According to r2SCAN, Hf4Si3As5 (space group P-42m) has a magnetic moment of 0.00 μB/atom.

At the r2SCAN level, triclinic Ge₁₂O₄₇Si₁₂Te (space group P1) shows a magnetic moment of 0.00 μB/atom.